First-principles data

Hf₀.₅Zr₀.₅O₂ (polar orthorhombic, Pca2_1) co-doped with Ga on 3.12% and Sc on 3.12% of cation sites, with charge-compensating vacancies on 1.56% of the O sublattice, zero stress, single Hf₁₅Zr₁₅GaScO₆₃ SQS, homogeneous polarization switching via the tetragonal phase by DFT (LDA) (remark: not checked against measurements) -> ferroelectric switching barrier 50.2 meV per formula unit, ΔE between final and initial polarization states, E_final − E_initial, with dopants kept on their original sites 32.1 meV per formula unit, Ps = ΔP/2 along the c axis 50.9 μC cm⁻²
chlorine substituting for oxygen in amorphous InGaZnO₄ generated with a cooling rate of 270 K/ps, on a host O site, original nearest neighbours Ga (1.90 Å), Ga (2.04 Å), In (2.12 Å) and In (2.30 Å) by HISS (remark: a learned potential made the glass; not checked against measurements; one site in one model; includes a lasting rearrangement of the glass) -> trap depth Ec − Et (+1/-1) -0.51 eV
formation of cyclo[CCCH(O)CHCH]* and H* from cyclo[CCHCH(O)CHCH]* on the Ir(211) facet by rev-vdW-DF2 (remark: this method missed its lab check) -> activation energy from the adsorbed reactant 0.69 eV
the gas-phase dissociative ionization e⁻ + ZrCl3(OiPr) → ZrCl3⁺ + OiPr + 2 e⁻ by ωB97M-V//ωB97X-D3(BJ) (remark: not checked against measurements) -> thermochemical onset at 0 K 12.95 eV